Computed values

## Na2CuP [Cmcm]
DFT-r2SCAN results
κ_lat along the a axis at 300 K from the phonon Boltzmann equation in r2SCAN: 2.76 W/m-K
lattice thermal cond. κ_latt ∥ b (T = 300 K, r2SCAN, Boltzmann eq.): 2.47 W/m-K
c-axis κ_lat at 300 K from first-principles Boltzmann transport (r²SCAN): 3.93 W/m-K
Λ50 at 300 K (phonon BTE, r2SCAN): 11.0 nm
κL (avg., isotopically pure, 300 K, r2SCAN-BTE): 3.07 W/m-K
Γ_4ph/Γ_total of heat-carrying phonons at 300 K (r2SCAN, BTE): 11.6 %

## Nd7Pt3 [P63mc]
DFT-r2SCAN results
theoretical density: 9.14 g/cm^3
decomposition energy (negative if stable): -4 meV per atom
Fermi-level density of states: 1.09 per eV per atom

## BaGa2O4 [P63]
DFT-HSE06 results
calculated band gap Eg: 4.88 eV

## Ni2SbTe [P-6m2]
the Boltzmann equation for a metal (r²SCAN, scaled by Ziman's formula, with PBEsol's spin-orbit correction) results
phonon-limited resistivity at 77 K from the Ziman formula (r2SCAN, including any spin-orbit correction): 2.76 μΩ-cm

## V2Ni [P42/mnm]
DFT-r2SCAN results
ΔHf: -0.18 eV atom⁻¹

## ScCu3Al2 [P63/mmc], (10-12) surface
DFT-r2SCAN results
vacuum work function: 4.01 eV

## BaAu9Zn3 [C2/m]
DFT-r2SCAN results
net spin moment: 0.00 Bohr magnetons per atom

## Lu2Hf2O7 [C2/m]
Boltzmann equation in the hybrid HSE06 results
proportion of lattice thermal conductivity due to interband phonon tunnelling at 300 K (Boltzmann transport, HSE06): 5.68 %
anisotropy factor κ_lat(max)/κ_lat(min) at T = 300 K from the BTE with the HSE06 hybrid functional: 1.08
phonon thermal conductivity κph in the direction where it is lowest, from the Boltzmann equation with HSE06 at 300 K: 5.30 W/m-K
HSE06-BTE average phonon linewidth normalized by frequency at 300 K: 3.09 %
average κL at 300 K (HSE06, BTE): 5.47 W/m-K
orientation-averaged phonon thermal conductivity at 300 K for a crystallite size of 20 nm, calculated with the HSE06 hybrid functional: 2.42 W/m-K

## Cu2ZnSnTeSe3 [P1]
DFT-r2SCAN results
net spin moment: 0.00 Bohr magnetons per atom

## ilmenite-type ZnGeO3 [R-3]
r²SCAN+rVV10 results
modulus of elasticity in shear: 67 GPa
Young's modulus: 180 GPa

## Bi2CuO4 [P4/ncc]
r²SCAN+U results
ΔHf: -1.24 eV atom⁻¹

## Ba2AgScO4 [P4/mmm], gap: HSE06, wavelength: 589, thickness: 500
r²SCAN with independent particles and HSE06's gap, at 589 nm results
n at 589 nm (for ħω < direct Eg): 2.147
birefringence at 589 nm (if below the direct band gap): 0.084

## Rh3Te2 [Cmcm], (100) surface
DFT-r2SCAN results
surface energy γ: 0.79 J m⁻²

## Ca2TiO4 [Pbca]
DFT-HSE06 results
net spin moment: 0.00 Bohr magnetons per atom

## Ca2DyTaO6 [P21/c]
r²SCANh results
remark: 4f moments left out
net spin moment: 0.00 Bohr magnetons per atom

## GeSiS4 [I-4]
perturbation theory (r²SCAN) results
clamped-ion permittivity ε∞ used for AMSET transport calculations: 5.3

## K2NaInAs2 [Ibam]
MPB, on r²SCAN+rVV10 with the gap of HSE06 results
shortest anomalous-dispersion wavelength λ_min of a waveguide: 1106 nm

## MgZn2Te3 [Imm2]
r²SCAN+rVV10 results
largest eigenvalue of κ_lat (r2SCAN, phonon BTE, T = 300 K): 14.38 W/m-K

## Ca2MoO4 [Pbca]
DFT-HSE06 results
total (electronic + ionic) dielectric constant: 16.1

## MgGa2Se2S2 [R-3m]
DFT-r2SCAN results
ε∞: 5.73

## Ta4AlC3 [P63/mmc]
DFT-r2SCAN results
bulk modulus B: 248 GPa
experimental value: bulk modulus = 260 GPa

## V5C2 [P-1], (011) surface
DFT-r2SCAN results
vacuum work function: 3.55 eV

## NaBeAs [P63/mmc]
Boltzmann equation in r²SCAN+rVV10 results
wave-like tunneling fraction of the lattice thermal conductivity at 300 K from the Boltzmann transport equation with r2SCAN: 0.76 %
highest-to-lowest directional ratio of lattice thermal conductivity κl at 300 K obtained by solving the BTE with r2SCAN force constants: 4.70
κ_lat along the lowest-conductivity axis (T = 300 K, BTE, r²SCAN): 3.17 W/m-K
mean fractional phonon linewidth at T = 300 K from r²SCAN Boltzmann transport calculations: 1.21 %
orientation-averaged phonon thermal conductivity at 300 K from r²SCAN Boltzmann transport calculations: 10.99 W/m-K

## SrTeO4 [Pbcn]
G0W0 with the Bethe-Salpeter equation (from r²SCAN) results
calculated G0W0+BSE optical gap: 4.47 eV
lowest direct exciton energy (G0W0+BSE): 4.48 eV
S1 exciton binding energy on the G₀W₀ band structure: 0.93 eV